First-principles data

formula & symmetry & system & lab value & functional & remark & calculated E$_{gap}$ [eV] \\
\hline
AgCuZnGeTe4 & I-4 & - & - & EV93 & - & 0.00 \\
MgGa$_{2}$S$_{3}$Se & #1 & constrained to the CdGa$_{2}$S$_{3}$Se lattice & - & r2SCANh & - & 3.60 \\
PtS$_{2}$ & #186 & biaxially strained by +1.6% in the (0001) plane, cell otherwise fixed & unstrained PtS2 (P-3m1): band gap = 0.95 eV & r2SCANh & - & 1.44 \\
Sn$_{3}$S$_{2}$Se$_{4}$ & #164 & +4.5% isotropic strain within the (0001) plane & - & HSE12s & - & 1.22 \\
Fr4ZnP2 & R-3m & - & - & DFT-PBEsol & - & 0.37 \\
Ga3AlP4 & Amm2 & - & - & SOGGA11 & - & 1.04 \\
CaPdO$_{3}$ & #63 & - & - & evGW@r2SCAN & - & 2.73 \\
WNb$_{2}$VC$_{4}$ & #25 & - & - & DFT-HSE06 & - & 0.00 \\
Ag$_{2}$P$_{2}$O$_{7}$ & #12 & - & - & HISS & - & 0.58 \\
Mn2B2Si & Cmmm & -1.6% biaxial strain in the (001) plane & - & DFT (LDA) & - & 0.00 \\
CdTiSO$_{6}$ & #149 & - & - & r2SCAN+rVV10 & - & 2.25 \\
Cs$_{2}$AuBr & #123 & constrained to the Cs$_{2}$AuCl lattice & - & DFT-HSE06 & - & 2.58 \\
In$_{4}$Al$_{2}$N$_{3}$Sb$_{3}$ & #156 & - & - & DFT-r2SCAN & - & 0.00 \\
fluorite-type CoSi$_{2}$ & - & uniaxial strain ∥ [111]: -2% & - & DFT-PBEsol & - & 0.00 \\
HfAuAl & F-43m & +1% biaxial strain in the (001) plane, other dimensions held & - & DFT-HSE06 & - & 0.91 \\
PbBr$_{3}$ & #12 & [100]–[010] shear strain: +3.38% & - & GW (G0W0 from HSE06) & - & 3.72 \\
CaMgK$_{2}$I$_{6}$ & #6 & - & - & HISS & - & 4.30 \\
Rb2PdCdHgCl8 & Cm & - & - & RS-DDH & - & 4.59 \\
BeHg$_{2}$Se$_{2}$Te & #44 & - & - & MGGAC & - & 1.26 \\
Cd$_{4}$Hg$_{2}$S$_{3}$Se$_{3}$ & #8 & - & - & HISS & - & 1.57 \\
AlB2-type BaGa$_{2}$ & - & - & - & HSE12s & - & 0.00 \\
La2NbAsO8 & I-4m2 & +1% biaxial strain in the (100) plane & - & GW (G0W0 from HSE06) & - & 6.97 \\
Mg$_{2}$OS & #8 & - & - & GW (G0W0 from r2SCAN) & - & 4.30 \\
Ag$_{2}$CdZrO$_{4}$ & #82 & - & - & optB86b-vdW & - & 0.27 \\
Ag2CdSnSTe3 & Cm & -3% uniaxial strain along [010], other dimensions held & - & DFT-HSE06 & - & 0.49 \\
Li$_{2}$CdThTe$_{4}$ & #10 & - & - & DFT-r2SCAN & - & 1.10 \\
PdNb2S4Se2 & C2/m & - & - & DFT (LDA) & - & 0.00 \\
P$_{2}$Se & #11 & -0.75% isotropic strain within the (001) plane & - & HSE06+D3(BJ) & - & 0.53 \\
KSeO$_{2}$F & #11 & +1.6% strain along [100], no Poisson relaxation & - & evGW0@r2SCAN & - & 7.59 \\
CsNaAuBi & Ama2 & - & - & DFT-HSE06 & - & 0.84 \\
TiMnGa & #107 & constrained to the VMnGa lattice & - & DFT-HSE06 & doubtful: the gap is so narrow that the bands may be crossed or inverted & 0.09 \\
epsilon-TiO & - & biaxially strained by -2.4% in the (10-10) plane, cell otherwise fixed & - & GFN1-xTB (tight binding) & - & 0.00 \\